Ti₃Mo₁₃ (space group Amm2, no. 38)
functional: MACE-MPA-0 (machine-learned potential)
bulk elastic modulus: 268 GPa